Simulation summary

With r²SCAN molecular dynamics, we obtain for the recoil ejection of WF2 from the surface of clean W(110) + 7.1 F/nm² (whole WF2 group kicked away from the surface along its normal, ligands shared with neighbours included, 10 W-W and 3 F-W surface bonds, W 1.55 Å below the topmost atom, 0.85 nm² slab cell at 0 K, single trajectory, 12.25 eV recoil) a F_restoring on WF2 at t = 184.49 fs of 1.81 eV/Å, a F_restoring on WF2 at t = 236.79 fs of 0.43 eV/Å and a F_restoring on WF2 at t = 302.17 fs of 0.09 eV/Å.